First-principles data

optB88-vdW//rev-vdW-DF2 predicts that the reaction SiH3N(CH3)2* → N(CH3)2* + SiH3* on Mo(321) (remark: the same calculation in rev-vdW-DF2 missed its lab check; it probably has a faster way to split) has an activation barrier from the adsorbed reactant of 0.22 eV and an energy of the transition state relative to the gas-phase reactant of -2.57 eV.